Relaxed structures from a DFT study of an O dangling bond (backed by two Hf) near the interface of amorphous HfO2 on monolayer WS2

They can include metastable forms and reference structures, such as a clean host or a free molecule. Learned potentials proposed many of the starting structures, and made any amorphous part.

A reaction's end (H8Hf46O96S32W16), relaxed in r2SCAN+rVV10:
198
Lattice="12.6808 0 0 0 10.9819 0 0 0 19.6542" pbc="T T T"
S 1.375 1.396 1.529
S 4.523 1.401 1.535
S 7.691 1.396 1.501
S 10.89 1.401 1.526
S 6.106 4.138 1.516
S 9.302 4.123 1.509
S 12.481 4.128 1.517
S 1.382 6.881 1.514
S 4.516 6.901 1.549
S 7.693 6.883 1.494
S 10.888 6.869 1.478
S 2.966 9.645 1.523
S 6.11 9.643 1.537
S 12.488 9.639 1.484
S 9.299 9.652 1.505
S 2.949 4.137 1.555
W 9.289 5.97 3.047
W 10.9 8.707 3.032
W 2.947 0.482 3.105
W 6.117 0.486 3.092
W 9.284 0.49 3.066
W 12.469 0.467 3.08
W 1.367 3.218 3.11
W 4.539 3.225 3.105
W 7.704 3.228 3.065
W 10.887 3.232 3.087
W 2.952 5.971 3.106
W 6.121 5.973 3.078
W 12.471 5.968 3.067
W 1.376 8.713 3.068
W 4.538 8.724 3.103
W 7.703 8.712 3.061
S 7.705 1.405 4.641
S 10.86 1.386 4.639
S 6.137 4.149 4.645
S 9.287 4.153 4.631
S 1.362 6.89 4.65
S 7.717 6.889 4.624
S 10.865 6.884 4.598
S 9.309 9.607 4.581
S 12.468 9.605 4.612
S 1.344 1.377 4.658
S 4.537 1.394 4.67
S 2.96 4.142 4.679
S 12.46 4.157 4.654
S 4.55 6.887 4.66
S 2.943 9.625 4.66
S 6.139 9.631 4.658
H 9 10.098 6.703
H 11.216 7.43 7.019
O 2.468 2.035 7.242
H 8.994 3.406 7.175
O 12.035 2.571 7.348
O 11.866 10.651 7.282
H 6.269 5.424 7.436
O 12.103 7.507 7.392
O 9.117 10.784 7.37
Hf 10.696 1.191 7.568
O 1.567 4.759 7.625
O 6.683 6.296 7.56
O 3.616 6.617 7.636
O 5.303 3.87 7.795
O 4.284 9.784 7.835
O 8.918 2.807 7.938
O 1.882 9.77 7.982
Hf 3.075 0.515 8.337
O 5.144 1.086 8.276
Hf 3.571 4.724 8.279
Hf 1.017 2.849 8.357
O 10.988 4.976 8.364
Hf 12.628 9.282 8.429
O 7.539 8.963 8.495
Hf 0.08 5.814 8.586
Hf 6.563 2.587 8.674
Hf 3.232 8.21 8.655
Hf 5.953 10.198 8.865
O 1.275 7.503 9.08
O 7.473 0.671 9.267
O 1.012 1.106 9.313
Hf 7.175 7.027 9.276
O 9.088 6.425 9.441
O 10.676 8.839 9.431
Hf 9.07 10.05 9.427
O 10.443 0.713 9.464
O 2.959 3.191 9.592
O 7.443 4.405 9.575
Hf 9.578 4.393 9.632
O 5.27 8.074 9.593
O 0.576 4.253 9.926
O 3.674 5.554 10.163
O 3.142 0.176 10.34
O 0.42 9.693 10.381
O 5.92 2.537 10.538
O 12.159 6.538 10.464
O 11.097 3.185 10.598
O 3.034 8.283 10.79
O 5.764 10.563 10.799
O 8.413 8.531 10.87
O 8.531 2.652 11.028
Hf 10.184 7.345 10.963
O 6.478 6.222 11.116
Hf 1.141 0.518 11.21
Hf 0.857 7.923 11.2
Hf 10.284 1.564 11.344
Hf 4.593 6.956 11.326
O 8.849 10.923 11.336
Hf 7.075 1.064 11.447
Hf 2.907 3.996 11.45
O 10.226 5.331 11.403
Hf 6.818 4.161 11.574
Hf 12.171 4.669 11.656
Hf 4.011 10.177 11.876
O 1.49 5.443 11.98
O 1.764 2.303 12.107
O 12.018 0.757 12.226
O 11.612 8.258 12.152
O 4.853 4.268 12.288
O 5.22 8.595 12.506
O 2.05 10.24 12.513
Hf 8.237 9.293 12.784
O 9.257 7.39 13.011
O 4.516 0.622 13.071
O 6.831 2.438 13.059
O 8.173 4.68 13.053
O 1.488 7.886 13.06
O 3.737 6.556 13.17
O 7.114 10.877 13.205
O 9.784 1.696 13.324
O 12.284 3.577 13.389
O 9.932 9.828 13.548
O 2.764 4.027 13.695
O 12.172 6.15 13.668
Hf 1.773 6.073 14.012
Hf 11.039 7.938 14.085
Hf 11.158 0.36 14.167
Hf 1.311 2.596 14.161
O 6.005 5.957 14.214
Hf 8.516 3.021 14.304
Hf 8.039 6.287 14.415
Hf 5.015 7.756 14.359
O 7.173 8.319 14.42
Hf 1.592 9.453 14.407
Hf 5.878 0.892 14.471
Hf 4.622 4.471 14.46
O 12.233 9.584 14.583
O 1.699 0.546 14.691
O 3.546 9.104 14.861
O 4.772 2.51 15.153
Hf 11.548 4.781 15.191
O 9.979 6.17 15.155
O 0.926 4.565 15.343
O 12.426 1.765 15.373
O 1.365 7.534 15.404
O 10.167 3.273 15.486
O 7.796 4.531 15.534
O 3.421 5.82 15.5
O 7.506 1.794 15.56
O 5.697 10.3 15.693
O 10.163 0.543 15.841
O 9.898 8.716 15.905
O 2.254 2.601 16.131
O 11.97 6.566 16.416
O 5.234 7.798 16.389
O 7.838 6.931 16.498
O 5.277 4.507 16.625
Hf 7.075 8.895 16.614
Hf 1.269 0.727 16.74
O 1.631 9.677 16.669
Hf 3.887 9.516 16.872
Hf 11.205 2.098 17.064
Hf 4.222 2.471 17.119
Hf 10.152 7.113 17.129
O 11.812 4.1 17.183
O 8.063 10.531 17.197
O 3.332 0.538 17.322
Hf 1.215 3.993 17.314
Hf 0.813 7.736 17.268
O 12.055 0.13 17.436
Hf 7.186 5.074 17.352
Hf 10.242 10.185 17.386
Hf 7.733 1.563 17.528
Hf 3.794 5.995 17.468
O 3.057 7.919 17.829
O 5.788 1.579 17.944
O 1.611 5.932 17.872
O 0.533 2.223 18.037
O 11.584 8.465 17.96
O 3.237 4.007 18.077
O 9.731 1.285 18.224
O 7.817 3.444 18.172
O 5.643 9.434 18.169
O 9.157 5.664 18.255
O 8.928 8.506 18.278
O 5.662 6.104 18.539
H 5.838 10.3 18.558
H 9.533 4.872 18.658
H 5.822 6.922 19.026
H 8.802 8.321 19.214

A reaction's end (H8Hf46O96S32W16), relaxed in r2SCAN+rVV10:
198
Lattice="12.6808 0 0 0 10.9819 0 0 0 19.6542" pbc="T T T"
S 1.333 1.363 1.528
S 4.486 1.368 1.529
S 7.657 1.363 1.501
S 10.853 1.367 1.532
S 6.068 4.105 1.512
S 9.265 4.091 1.508
S 12.441 4.097 1.518
S 10.85 6.84 1.482
S 1.342 6.851 1.514
S 4.476 6.868 1.544
S 7.657 6.851 1.491
S 2.925 9.612 1.52
S 6.073 9.607 1.52
S 9.261 9.621 1.516
S 12.448 9.608 1.49
S 2.909 4.104 1.551
W 9.251 5.939 3.048
W 10.862 8.675 3.04
W 2.909 0.45 3.1
W 6.08 0.448 3.083
W 12.432 0.435 3.084
W 9.245 0.46 3.072
W 1.329 3.186 3.109
W 4.501 3.193 3.099
W 7.665 3.195 3.063
W 10.849 3.2 3.089
W 2.914 5.939 3.103
W 6.083 5.941 3.072
W 12.433 5.936 3.069
W 1.338 8.681 3.07
W 4.502 8.694 3.096
W 7.659 8.68 3.06
S 7.662 1.373 4.64
S 10.824 1.356 4.644
S 6.098 4.118 4.64
S 9.247 4.121 4.63
S 1.327 6.857 4.65
S 7.676 6.856 4.622
S 10.828 6.851 4.604
S 9.265 9.574 4.586
S 12.431 9.573 4.618
S 1.31 1.345 4.657
S 4.501 1.36 4.661
S 2.925 4.11 4.675
S 12.424 4.127 4.654
S 4.514 6.856 4.652
S 2.91 9.594 4.657
S 6.098 9.599 4.655
H 9.004 10.101 6.706
H 11.248 7.399 7.03
O 2.455 1.986 7.217
H 9.013 3.405 7.178
O 12.063 2.563 7.343
O 11.901 10.639 7.304
H 6.299 5.429 7.437
O 12.132 7.48 7.409
O 9.145 10.782 7.374
Hf 10.729 1.18 7.569
O 1.579 4.745 7.625
O 6.69 6.31 7.57
O 3.623 6.632 7.583
O 5.326 3.876 7.77
O 8.937 2.815 7.947
O 4.302 9.763 7.853
O 1.906 9.738 8.003
Hf 3.595 4.747 8.236
Hf 3.085 0.484 8.331
O 5.154 1.081 8.269
Hf 1.051 2.829 8.345
O 11.039 4.948 8.404
Hf 12.653 9.261 8.449
O 7.55 8.976 8.501
Hf 0.114 5.807 8.601
Hf 6.568 2.59 8.669
Hf 3.269 8.176 8.689
Hf 5.965 10.205 8.875
O 1.303 7.48 9.104
O 7.487 0.685 9.266
O 1.029 1.099 9.319
Hf 7.182 7.047 9.285
O 9.101 6.417 9.443
O 10.689 8.838 9.434
Hf 9.09 10.057 9.431
O 10.465 0.72 9.467
O 3.01 3.188 9.537
O 7.445 4.409 9.574
Hf 9.582 4.388 9.643
O 5.272 8.053 9.615
O 0.699 4.245 10.003
O 3.625 5.608 10.099
O 3.149 0.152 10.331
O 0.445 9.667 10.397
O 5.928 2.548 10.537
O 12.154 6.529 10.46
O 11.137 3.194 10.593
O 3.049 8.253 10.845
O 5.781 10.582 10.804
O 8.428 8.538 10.871
O 8.559 2.673 11.026
Hf 10.192 7.346 10.968
O 6.508 6.242 11.12
Hf 1.145 0.494 11.213
Hf 0.881 7.882 11.228
Hf 10.305 1.577 11.343
O 8.872 10.938 11.332
Hf 7.098 1.08 11.438
Hf 2.793 4.035 11.356
O 10.225 5.325 11.419
Hf 4.596 6.878 11.391
Hf 6.802 4.186 11.56
Hf 12.166 4.683 11.665
Hf 4.019 10.142 11.856
O 1.48 5.56 11.977
O 1.745 2.31 12.075
O 11.629 8.257 12.149
O 12.025 0.757 12.236
O 4.81 4.434 12.194
O 5.243 8.583 12.461
O 2.074 10.262 12.533
Hf 8.247 9.295 12.788
O 6.812 2.466 13.047
O 9.289 7.399 13.013
O 4.526 0.577 13.085
O 8.149 4.711 13.053
O 1.481 7.92 13.1
O 7.143 10.904 13.197
O 9.787 1.719 13.324
O 3.753 6.604 13.288
O 12.285 3.588 13.378
O 2.747 4.046 13.615
O 9.941 9.842 13.558
O 12.172 6.163 13.69
Hf 1.768 6.1 14.036
Hf 1.322 2.611 14.129
Hf 11.064 7.965 14.086
Hf 11.155 0.377 14.172
O 6 5.997 14.239
Hf 8.512 3.056 14.283
Hf 4.592 4.539 14.422
Hf 8.041 6.324 14.429
Hf 5.101 7.865 14.375
O 7.205 8.309 14.371
Hf 1.628 9.478 14.433
Hf 5.884 0.884 14.454
O 12.257 9.624 14.579
O 1.745 0.576 14.703
O 3.57 9.137 14.891
O 4.793 2.547 15.107
Hf 11.542 4.799 15.202
O 9.979 6.196 15.173
O 0.912 4.551 15.323
O 12.452 1.77 15.356
O 1.371 7.55 15.44
O 7.525 1.805 15.542
O 10.167 3.288 15.488
O 7.809 4.552 15.545
O 3.311 5.684 15.554
O 5.761 10.233 15.645
O 10.172 0.567 15.869
O 9.994 8.729 15.913
O 2.31 2.642 16.107
O 5.15 7.7 16.402
O 11.972 6.558 16.459
O 7.826 6.982 16.533
O 5.267 4.511 16.606
Hf 1.31 0.739 16.738
O 1.626 9.7 16.705
Hf 6.984 8.964 16.838
Hf 3.919 9.496 16.948
Hf 4.186 2.544 17.046
Hf 11.267 2.119 17.056
Hf 10.141 7.105 17.139
O 11.838 4.11 17.185
O 3.372 0.584 17.307
Hf 1.24 4.033 17.294
Hf 7.152 5.102 17.343
Hf 0.814 7.751 17.301
O 8.122 10.562 17.278
Hf 10.296 10.153 17.368
O 12.076 0.154 17.46
Hf 7.888 1.602 17.484
Hf 3.795 6.046 17.461
O 5.809 1.414 17.924
O 1.612 5.943 17.902
O 3.019 7.934 17.888
O 0.59 2.248 18.013
O 11.59 8.473 17.99
H 5.579 0.476 18.121
O 3.254 4.013 18.082
O 5.591 9.519 18.133
O 9.767 1.462 18.236
O 7.577 3.419 18.206
O 9.158 5.583 18.202
O 8.951 8.499 18.302
H 9.552 4.821 18.643
O 5.649 6.098 18.559
H 5.803 6.907 19.062
H 8.909 8.416 19.261

A reaction's end (H8Hf46O96S32W16), relaxed in HSE06+D3(BJ):
198
Lattice="12.6808 0 0 0 10.9819 0 0 0 19.6542" pbc="T T T"
S 1.301 1.368 1.539
S 4.457 1.372 1.541
S 7.628 1.37 1.523
S 10.818 1.375 1.549
S 6.042 4.111 1.529
S 9.233 4.102 1.53
S 12.405 4.104 1.532
S 10.816 6.848 1.505
S 1.307 6.856 1.523
S 7.629 6.86 1.516
S 2.893 9.618 1.53
S 6.043 9.614 1.547
S 9.224 9.624 1.537
S 12.411 9.615 1.504
S 2.878 4.108 1.555
S 4.451 6.872 1.552
W 10.828 8.684 3.047
W 12.401 0.444 3.084
W 2.878 0.456 3.096
W 6.047 0.458 3.089
W 9.214 0.464 3.078
W 1.297 3.193 3.103
W 4.468 3.199 3.094
W 7.635 3.202 3.07
W 10.817 3.208 3.092
W 2.882 5.944 3.093
W 6.051 5.946 3.076
W 9.219 5.946 3.059
W 12.401 5.943 3.069
W 1.304 8.688 3.065
W 4.466 8.697 3.095
W 7.629 8.685 3.071
S 1.284 1.355 4.642
S 4.466 1.37 4.647
S 7.63 1.379 4.632
S 10.797 1.365 4.631
S 6.06 4.122 4.628
S 9.217 4.127 4.625
S 12.397 4.132 4.638
S 1.298 6.864 4.629
S 4.474 6.859 4.638
S 7.641 6.86 4.618
S 10.8 6.859 4.597
S 2.874 9.6 4.638
S 6.06 9.605 4.644
S 9.234 9.581 4.583
S 12.404 9.582 4.604
S 2.89 4.116 4.65
H 9.033 10.113 6.695
H 11.258 7.438 6.972
O 2.472 2.041 7.24
H 9.003 3.412 7.16
O 11.874 10.663 7.277
O 12.042 2.578 7.351
O 12.127 7.523 7.372
O 9.133 10.789 7.369
H 6.287 5.438 7.464
Hf 10.708 1.201 7.566
O 1.584 4.774 7.634
O 6.715 6.301 7.573
O 3.62 6.628 7.664
O 5.314 3.894 7.82
O 4.29 9.806 7.841
O 8.935 2.82 7.922
O 1.889 9.787 7.974
Hf 3.078 0.53 8.336
O 5.155 1.102 8.276
Hf 3.582 4.74 8.309
Hf 1.028 2.866 8.351
O 10.991 5.015 8.354
Hf 12.636 9.295 8.42
O 7.546 8.988 8.505
Hf 0.088 5.832 8.584
Hf 3.234 8.236 8.649
Hf 6.572 2.602 8.682
Hf 5.961 10.224 8.865
O 1.274 7.531 9.076
O 7.482 0.683 9.27
O 1.041 1.129 9.317
Hf 7.189 7.057 9.279
O 10.689 8.845 9.424
Hf 9.086 10.061 9.425
O 10.45 0.723 9.461
O 9.089 6.434 9.455
O 2.95 3.217 9.606
O 7.476 4.385 9.586
Hf 9.601 4.411 9.624
O 5.283 8.09 9.589
O 0.544 4.264 9.899
O 3.706 5.542 10.197
O 3.155 0.184 10.34
O 0.43 9.717 10.372
O 5.941 2.545 10.548
O 12.19 6.552 10.47
O 11.092 3.198 10.606
O 3.046 8.291 10.77
O 5.777 10.571 10.797
O 8.441 8.542 10.874
Hf 10.207 7.354 10.957
O 8.541 2.646 11.052
O 6.48 6.221 11.098
Hf 1.164 0.532 11.208
Hf 0.869 7.956 11.195
Hf 10.294 1.572 11.346
Hf 4.608 6.984 11.313
O 8.865 10.929 11.334
O 10.254 5.348 11.393
Hf 7.092 1.069 11.451
Hf 2.959 3.988 11.483
Hf 6.846 4.161 11.583
Hf 12.193 4.675 11.651
Hf 4.032 10.2 11.88
O 1.515 5.403 11.987
O 1.799 2.302 12.119
O 11.633 8.266 12.144
O 12.038 0.774 12.218
O 4.894 4.24 12.32
O 5.212 8.603 12.51
O 2.067 10.24 12.503
Hf 8.269 9.303 12.786
O 9.281 7.404 13.014
O 1.523 7.88 13.046
O 4.551 0.641 13.065
O 6.865 2.435 13.069
O 8.193 4.688 13.065
O 3.769 6.54 13.158
O 7.132 10.875 13.199
O 9.812 1.704 13.325
O 12.314 3.59 13.387
O 9.96 9.837 13.547
O 2.797 4.027 13.708
O 12.2 6.161 13.677
Hf 1.796 6.074 14.003
Hf 11.062 7.953 14.075
Hf 11.189 0.37 14.157
Hf 1.334 2.604 14.162
O 6.035 5.966 14.222
Hf 8.549 3.031 14.308
Hf 8.068 6.299 14.426
Hf 5.03 7.749 14.354
O 7.192 8.324 14.413
Hf 1.616 9.451 14.4
Hf 5.91 0.908 14.465
Hf 4.652 4.481 14.469
O 12.263 9.596 14.554
O 1.715 0.543 14.688
O 3.569 9.104 14.857
O 4.805 2.516 15.164
Hf 11.581 4.793 15.194
O 10.015 6.193 15.159
O 0.955 4.564 15.341
O 12.454 1.768 15.366
O 1.365 7.539 15.39
O 10.201 3.287 15.476
O 7.832 4.549 15.541
O 3.452 5.842 15.493
O 7.537 1.803 15.561
O 5.719 10.314 15.687
O 10.2 0.548 15.833
O 9.971 8.717 15.903
O 2.277 2.595 16.128
O 5.251 7.817 16.383
O 12.004 6.531 16.459
O 7.862 6.957 16.507
O 5.301 4.524 16.623
Hf 7.073 8.915 16.603
Hf 1.298 0.727 16.733
O 1.661 9.675 16.659
Hf 3.903 9.512 16.866
Hf 11.239 2.094 17.055
Hf 4.247 2.461 17.122
Hf 10.198 7.125 17.139
O 11.847 4.081 17.177
O 8.092 10.527 17.189
O 3.353 0.539 17.322
Hf 1.242 3.986 17.31
Hf 0.849 7.726 17.264
O 12.085 0.137 17.432
Hf 7.216 5.086 17.355
Hf 10.278 10.191 17.372
Hf 7.761 1.565 17.528
Hf 3.817 5.99 17.467
O 3.075 7.916 17.823
O 5.816 1.578 17.945
O 1.654 5.922 17.871
O 0.568 2.217 18.03
O 11.644 8.464 17.955
O 3.265 4 18.066
O 9.756 1.287 18.209
O 7.831 3.448 18.163
O 5.657 9.461 18.162
O 9.183 5.669 18.252
O 9.017 8.528 18.294
O 5.678 6.095 18.545
H 5.839 10.338 18.523
H 9.554 4.881 18.654
H 5.839 6.875 19.08
H 8.919 8.405 19.238

A reaction's end (H8Hf46O96S32W16), relaxed in HSE06+D3(BJ):
198
Lattice="12.6808 0 0 0 10.9819 0 0 0 19.6542" pbc="T T T"
S 1.272 1.32 1.538
S 4.43 1.324 1.537
S 7.604 1.321 1.521
S 6.013 4.065 1.525
S 9.206 4.056 1.526
S 12.379 4.058 1.529
S 1.28 6.81 1.523
S 7.602 6.814 1.515
S 10.789 6.803 1.506
S 2.866 9.569 1.529
S 6.017 9.562 1.535
S 9.197 9.575 1.545
S 12.383 9.568 1.508
S 10.792 1.325 1.55
S 2.85 4.06 1.552
S 4.422 6.825 1.551
W 2.851 0.408 3.093
W 6.022 0.406 3.082
W 9.188 0.418 3.081
W 12.376 0.397 3.087
W 1.271 3.146 3.1
W 4.441 3.152 3.091
W 7.606 3.155 3.066
W 10.791 3.162 3.089
W 2.854 5.896 3.091
W 6.024 5.898 3.074
W 9.193 5.899 3.058
W 12.374 5.896 3.068
W 1.278 8.641 3.067
W 7.598 8.638 3.072
W 10.802 8.636 3.052
W 4.442 8.651 3.092
S 1.26 1.309 4.641
S 4.441 1.32 4.641
S 7.6 1.332 4.629
S 10.772 1.321 4.631
S 2.864 4.068 4.647
S 6.033 4.073 4.625
S 9.189 4.079 4.621
S 12.37 4.086 4.635
S 1.272 6.815 4.629
S 4.448 6.812 4.634
S 7.613 6.812 4.617
S 10.775 6.809 4.6
S 9.203 9.535 4.587
S 12.378 9.536 4.608
S 2.85 9.553 4.636
S 6.031 9.559 4.642
H 9.034 10.114 6.696
H 11.265 7.438 6.976
O 2.467 2.033 7.225
H 9.005 3.418 7.161
O 12.049 2.584 7.344
O 11.891 10.666 7.28
O 12.136 7.524 7.373
O 9.148 10.789 7.369
H 6.296 5.454 7.471
Hf 10.722 1.2 7.564
O 1.591 4.779 7.627
O 6.719 6.319 7.585
O 3.625 6.644 7.651
O 5.324 3.909 7.815
O 4.3 9.813 7.846
O 8.935 2.832 7.928
O 1.901 9.789 7.981
Hf 3.084 0.534 8.33
O 5.163 1.114 8.271
Hf 1.038 2.869 8.339
Hf 3.591 4.759 8.297
O 11.006 5.018 8.365
Hf 12.647 9.295 8.425
O 7.552 8.999 8.514
Hf 0.101 5.838 8.584
Hf 6.577 2.615 8.68
Hf 3.248 8.24 8.658
Hf 5.969 10.238 8.867
O 1.284 7.532 9.08
O 7.493 0.697 9.268
O 1.041 1.137 9.313
Hf 7.192 7.072 9.293
O 10.7 8.852 9.427
Hf 9.1 10.068 9.427
O 10.463 0.731 9.46
O 9.096 6.44 9.466
O 2.97 3.224 9.585
O 7.476 4.402 9.59
Hf 9.604 4.418 9.628
O 5.284 8.097 9.6
O 0.581 4.272 9.91
O 3.694 5.568 10.183
O 3.154 0.196 10.335
O 0.445 9.714 10.376
O 5.952 2.557 10.549
O 12.194 6.556 10.469
O 11.111 3.205 10.595
O 3.047 8.297 10.782
O 5.78 10.6 10.794
O 8.453 8.549 10.878
Hf 10.22 7.358 10.966
O 8.556 2.666 11.052
O 6.48 6.239 11.109
Hf 1.161 0.532 11.202
Hf 0.884 7.948 11.206
Hf 10.306 1.584 11.344
Hf 4.603 6.985 11.34
O 8.883 10.943 11.329
Hf 7.111 1.082 11.444
O 10.263 5.347 11.399
Hf 2.94 4.009 11.455
Hf 6.842 4.18 11.579
Hf 12.202 4.683 11.642
Hf 4.033 10.218 11.874
O 1.522 5.453 11.982
O 1.787 2.316 12.1
O 11.655 8.28 12.143
O 12.041 0.784 12.226
O 4.884 4.285 12.294
O 5.2 8.631 12.48
O 2.077 10.269 12.514
Hf 8.284 9.301 12.79
O 9.326 7.411 13.013
O 4.563 0.642 13.083
O 6.871 2.446 13.072
O 8.181 4.714 13.068
O 1.54 7.905 13.061
O 3.799 6.566 13.221
O 7.151 10.887 13.187
O 9.814 1.722 13.326
O 12.316 3.601 13.376
O 9.973 9.85 13.56
O 2.792 4.033 13.672
O 12.211 6.179 13.686
Hf 1.804 6.094 14.012
Hf 1.342 2.615 14.137
Hf 11.095 7.975 14.076
Hf 11.187 0.385 14.159
Hf 8.551 3.061 14.298
O 6.031 5.984 14.261
O 7.205 8.291 14.318
Hf 8.07 6.333 14.434
Hf 5.106 7.828 14.361
Hf 1.656 9.472 14.417
Hf 5.936 0.902 14.459
Hf 4.639 4.522 14.454
O 12.292 9.632 14.55
O 1.763 0.569 14.704
O 3.602 9.139 14.883
O 4.835 2.535 15.154
Hf 11.582 4.812 15.188
O 10.012 6.208 15.168
O 0.948 4.558 15.324
O 12.48 1.769 15.354
O 1.375 7.557 15.407
O 10.21 3.301 15.473
O 3.369 5.751 15.528
O 7.563 1.813 15.566
O 7.841 4.563 15.556
O 5.802 10.271 15.666
O 10.215 0.564 15.862
O 10.047 8.728 15.905
O 2.327 2.634 16.117
O 5.191 7.746 16.391
O 12 6.545 16.468
O 7.852 7.006 16.529
O 5.28 4.524 16.619
Hf 1.328 0.735 16.734
O 1.653 9.696 16.687
Hf 6.984 8.988 16.854
Hf 3.939 9.497 16.94
Hf 11.291 2.121 17.047
Hf 4.197 2.528 17.07
Hf 10.176 7.11 17.136
O 11.865 4.105 17.172
O 3.382 0.583 17.321
Hf 1.254 4.028 17.294
Hf 7.177 5.117 17.347
Hf 0.843 7.747 17.277
O 8.159 10.567 17.293
Hf 10.329 10.153 17.351
O 12.098 0.16 17.465
Hf 7.898 1.607 17.512
Hf 3.81 6.038 17.458
O 1.644 5.942 17.886
O 3.042 7.931 17.867
O 5.819 1.416 17.964
O 0.609 2.245 18.008
O 11.634 8.47 17.975
H 5.593 0.478 18.145
O 3.267 4.017 18.076
O 5.601 9.542 18.142
O 9.782 1.493 18.223
O 7.584 3.432 18.205
O 9.176 5.596 18.205
O 9.014 8.51 18.306
H 9.562 4.838 18.646
O 5.661 6.107 18.555
H 5.811 6.879 19.106
H 8.999 8.472 19.264
